DFT results

With PBEsol, we obtain for InGa$_3$NAs$_3$ (#6) ((010) plane strained biaxially by +3%) a lowest optical phonon at the zone centre (negative if imaginary) of 56.04 cm⁻¹.
With r2SCAN, we obtain for Ru$_4$NiPdAl$_4$ (#38) (-0.5% strain applied along the [001] axis) a lowest optical phonon at the zone centre (negative if imaginary) of -40.10 cm⁻¹.
With HSE06, we obtain for ZnBr$_3$ (#5) (with the lattice vectors of CdBr$_3$) (remark: doubtful: it relaxed to a cell whose proportions differ from the given one's by over 8%) a lowest optical phonon at the zone centre (negative if imaginary) of 20.79 cm⁻¹.
Calculations on SrCaPt3Zn (R3m) (at 15 GPa) with r2SCAN yield a lowest optical phonon at the zone centre (negative if imaginary) of 81.01 cm⁻¹.
With PET-OMat-S (machine-learned potential), we obtain for CuHf$_2$Bi$_3$ (#115) a lowest optical phonon at the zone centre (negative if imaginary) of 48.33 cm⁻¹.
Calculations on Mn4AlC (I422) with HSE06 yield a lowest optical phonon at the zone centre (negative if imaginary) of 94.08 cm⁻¹.
Calculations on In2Se5S (P1) (-1% uniaxial strain along [001]) with HSE06+D3(BJ) yield a lowest optical phonon at the zone centre (negative if imaginary) of 38.89 cm⁻¹.
With PBEsol, we obtain for BaPdZn2Si (I4mm) (+4.5% shear strain between [110] and [001]) a lowest optical phonon at the zone centre (negative if imaginary) of 76.46 cm⁻¹.
Calculations on Pd$_4$AuCu (#123) with EAM (force field) yield a lowest optical phonon at the zone centre (negative if imaginary) of 59.63 cm⁻¹.
With LDA, we obtain for BaCuAlSi$_2$ (#119) (+0.8% strain applied along the [001] axis) a lowest optical phonon at the zone centre (negative if imaginary) of 37.09 cm⁻¹.
Calculations on HfV$_2$Rh$_9$ (#164) ((0001) plane strained biaxially by -0.8%) with PBEsol yield a lowest optical phonon at the zone centre (negative if imaginary) of 98.16 cm⁻¹.
Calculations on TiIrCu (I4mm) with MACE-MPA-0 (machine-learned potential) yield a lowest optical phonon at the zone centre (negative if imaginary) of 129.7 cm⁻¹.
With PBEsol, we obtain for LiMgTlO$_3$ (#44) a lowest optical phonon at the zone centre (negative if imaginary) of 118.9 cm⁻¹, a mean electronic relative permittivity of 5.378 and a long-wavelength refractive index (mean over directions) of 2.319.
With Stillinger-Weber (force field), we obtain for ordered CdSe$_{0.2}$Te$_{0.8}$ (#160) a lowest optical phonon at the zone centre (negative if imaginary) of 31.01 cm⁻¹.
Calculations on Pt2Al3 (P-3m1) with PBEsol yield a lowest optical phonon at the zone centre (negative if imaginary) of 111.0 cm⁻¹.
With r2SCAN, we obtain for CaH4S2Br2 (C2/m) a lowest optical phonon at the zone centre (negative if imaginary) of -253.3 cm⁻¹.